## wolframite-type MgWO4 (P2/c)
r²SCANh results
static ε_r: 13.1
measured: static permittivity 18 (298 K, eps11 component, 5-500 kHz)

## ZnLa2BaO5 (I4/mcm)
r²SCAN+D4 results
static ε_r: 29.9
measured: static permittivity 20.3 (ceramic, at microwave frequency)